First-principles data

formula & symmetry & case & theory & result \\
\hline
ScZrRu$_2$ & Fm$\bar{3}$m & (1 1 0)-oriented surface, d$_{slab}$ = 6.8 Å & r²SCAN & average distance from each atom to its closest neighbor 2.731 Å; film thickness measured between the outermost atomic centers 4.722 Å; shortest interatomic contact 2.707 Å \\
KSr$_2$Nb$_3$O$_9$ & P$\bar{3}$m1 & Ba substituting for Sr (Ba$_{Sr}$), substituted fraction x = 1/4 & r²SCAN & energy of substitution -0.02 eV \\